{"compound": "zincblende GaAs", "space_group": "No. 216", "observed": "band gap = 1.43 eV (zincblende)", "method": "r2SCAN+rVV10", "theoretical smallest valence-to-conduction band separation at the same k-point [eV]": 1.03}